First-principles data

Nb₃LiNa₂O₆ in No. 8
functional: HSE06
remark: doubtful: it includes the strain energy of another functional's geometry
energy of mixing from LiNbO2 and NaNbO2 in the R3m structure: 20.19 meV/atom